Calculated properties

HISS predicts that V_O near the a-HfO2/a-SiO2 interface (at a depth of 0.8 Å in amorphous SiO2 from interface 1) (remark: one site in one model; a metastable level in HSE06; a nearby site is lower; a lower state of another sort isn't counted; includes a wider rearrangement of the stack; an unsure charge correction; the same calculation in HSE06 missed its lab check) has a transition level above valence band of amorphous HfO2 (-1/-2) of 4.89 eV.